* non-crystalline SiSbTeS (atomic ratio Si:Sb:Te:S = 11:21:29.2:38.8): r2SCAN+D3 (remark: a learned potential made the glass) formation energy -0.254 eV/atom
* non-crystalline GaGeSe (atomic ratio Ga:Ge:Se = 15:11:74): r2SCAN+D3 (remark: a learned potential made the glass) formation energy -0.241 eV/atom
* non-crystalline Si–O–N (34.4 at.% Si, 59 at.% O and 6.6 at.% N): DFT-r2SCAN (remark: a learned potential made the glass) formation energy -2.677 eV/atom
* non-crystalline Al–La–Si–Ta–O (18.7 at.% Al, 9.7 at.% La, 5.2 at.% Si, 3.7 at.% Ta and 62.5 at.% O): DFT-r2SCAN (remark: a learned potential made the glass) formation energy -3.261 eV/atom
* non-crystalline AsSe (atomic ratio As:Se = 19:81): r2SCAN+D3 (remark: a learned potential made the glass) formation energy 0.0387 eV/atom
* non-crystalline Al–La–Si–O (25.8 at.% Al, 9 at.% La, 4.3 at.% Si and 60.9 at.% O): DFT-r2SCAN (remark: a learned potential made the glass) formation energy -3.256 eV/atom
* non-crystalline AsTeSe (atomic ratio As:Te:Se = 27:32.1:40.9): r2SCAN+D3 (remark: a learned potential made the glass) formation energy 0.0336 eV/atom
* non-crystalline Al–Si–La–Y–O (19.1 at.% Al, 8.8 at.% Si, 5.7 at.% La, 4.6 at.% Y and 61.8 at.% O): DFT-r2SCAN (remark: a learned potential made the glass) formation energy -3.264 eV/atom
* non-crystalline GeSiSe (atomic ratio Ge:Si:Se = 24:12:64): r2SCAN+D3 (remark: a learned potential made the glass) formation energy -0.268 eV/atom
* non-crystalline Al–Si–La–O (18.6 at.% Al, 13.8 at.% Si, 4.8 at.% La and 62.8 at.% O): DFT-r2SCAN (remark: a learned potential made the glass) formation energy -3.122 eV/atom
* non-crystalline Al–Y–Si–O (25.8 at.% Al, 9 at.% Y, 4.3 at.% Si and 60.9 at.% O): DFT-r2SCAN (remark: a learned potential made the glass) formation energy -3.269 eV/atom
* non-crystalline SiAsSbSe (atomic ratio Si:As:Sb:Se = 17:11:20:52): r2SCAN+D3 (remark: a learned potential made the glass) formation energy -0.222 eV/atom
* non-crystalline SiAsSbTeS (atomic ratio Si:As:Sb:Te:S = 11.5:24:23:5.8:35.7): r2SCAN+D3 (remark: a learned potential made the glass) formation energy -0.199 eV/atom
* non-crystalline Si–Ta–O–N (23.7 at.% Si, 9.2 at.% Ta, 60.4 at.% O and 6.7 at.% N): DFT-r2SCAN (remark: a learned potential made the glass) formation energy -2.694 eV/atom
* amorphous Al50La50 oxide: DFT-r2SCAN (remark: a learned potential made the glass) formation energy -3.423 eV/atom
* non-crystalline Al–Si–La–O (18.5 at.% Al, 14.8 at.% Si, 3.7 at.% La and 63 at.% O): DFT-r2SCAN (remark: a learned potential made the glass) formation energy -3.098 eV/atom